First-principles data

Compound & Space group & System & Theory & Average nearest-neighbor distance around Hf (CN = 4) [Å] \\
\hline
HfBiZn & Pmmn & 2 + 2 superlattice & r²SCAN & 2.867 \\